compound  symmetry  case  theory  result
Ta19Nb4PbBi  P4mm  no spin  r²SCAN  volume 19.1 Å3/atom
PdBe4Zn intermetallic  Pmma, no. 51  -  r²SCAN  formation enthalpy -0.29 eV atom⁻¹
mercury uranium oxide HgUO4  P21/c, no. 14  -  r²SCAN  magnetization M 0.00 μ_B/atom
CuSiO3  P4/mbm, no. 127  -  r²SCAN+U+rVV10  magnetization M 0.00 μ_B/atom
scandium hafnium tungsten nitride Sc12Hf11WN24  P-3m1, no. 164  (01-12) facet  the study of adsorption in HSE06 (starting from r²SCAN's structures)  energy of hydrogen adsorption with the Heyd–Scuseria–Ernzerhof (HSE06) functional -0.92 eV; energy of nitrogen adsorption with the Heyd–Scuseria–Ernzerhof (HSE06) functional -0.85 eV; E_ads(H) − E_ads(N) (HSE06) -0.07 eV
alpha-Si3N4  P31c, no. 159  -  HSE  magnetization M 0.00 μ_B/atom
α-PbO2-type GeO2  Pbcn  (021) surface  r²SCAN+rVV10  ionization potential (semilocal DFT) 8.79 eV; electron affinity at the semilocal level 5.90 eV
yttrium ruthenium silicide YRuSi2  Cmcm, no. 63  (061) facet  r²SCAN  surface formation energy 1.46 J m⁻²
SrMgSbCl  P4/nmm, no. 129  -  HSE  hole Fermi surface complexity factor (HSE06) 1.7; smallest principal hole effective mass (HSE06) 0.55 m_0; largest principal hole effective mass (HSE06) 6.09 m_0; smallest HSE06 direct gap between the top two valence bands near the band edge 0.10 eV; assured hole Fermi surface complexity factor (HSE06) 1.7; assured hole DOS mass m_dh calculated with the HSE06 hybrid functional 1.12 m_0
Ni2Rh3Hg2Zn3Al  I4mm  -  r²SCAN  calculated bandgap 0.00 eV
Mn4GeP  Pnma, no. 62  (110) facet  r²SCAN  surface formation energy 1.45 J m⁻²
Y4ON3  I4/mmm  (100) surface  r²SCAN  surface formation energy 1.17 J m⁻²